Simulation summary

r²SCAN+rVV10 gives an unsupported (001) nanosheet comprising 8 cationic layers of orthorhombic Pca21-ZrO2 (polar axis c, with 1 × (F⁻ added on the positive face and O replaced by F on the negative face) per 27 Å² cell) (remark: not checked against measurements) an E_surf (mean of both faces, relative to the crystal and free HF and H2O at 0 K) of 1.20 J m-2, a relative energy (references: monoclinic P21/c bulk, free HF and free H2O, 0 K) of 284.0 meV per cation, a bulk energy of the parent phase with respect to monoclinic P21/c bulk of 34.8 meV per cation and a vacuum level (VL) offset of the +P face with respect to the −P face of -0.94 eV.
one-shot HSE06 on r²SCAN+rVV10 orbitals and geometries gives a free-standing (100) film of 6 cation layers cut from polar orthorhombic (Pca21) Hf0.5Zr0.5O2 (polar axis c, Hf and Zr in alternate planes, bare) (remark: not checked against measurements) an E_surf (mean of both faces) of 1.45 J m-2, a ΔE vs. bulk monoclinic (P21/c) of 451.2 meV per cation and a bulk energy of the parent phase with respect to monoclinic P21/c bulk of 66.1 meV per cation.
r²SCAN on r²SCAN+rVV10 geometries predicts that a free-standing (010) slab of monoclinic (P21/c) HfO2 with 6 cation layers (with 1 × (O added as a peroxide) on each face per 26 Å² cell) (remark: not checked against measurements) has an E_surf (mean of both faces, relative to the crystal and free O2 at 0 K) of 1.54 J m-2, a formation energy relative to monoclinic P21/c bulk and gas-phase O2 at 0 K of 421.6 meV per cation, a reaction energy per O added to the bare film as a peroxide from O2 (negative if favourable) of -0.041 eV and an absolute difference in E_vac between the top and bottom surfaces of 0.00 eV.